compound, symmetry, system, method, workfunction [eV]
Sr8MgIn2, Immm, "(001) surface, 16.1 Å film", PBEsol, 2.90